{"compound": "NbCr2Se6", "space_group": "C2/m", "system": "sheet, 2 layers", "method": "PBEsol+DMFT", "calculated band gap [eV]": 0.00}
{"compound": "(100)-oriented orthorhombic AlIn4As2Sb3 surface", "space_group": "Imm2", "system": "4.4 Å film", "method": "EV93", "ionization energy [eV]": 4.44}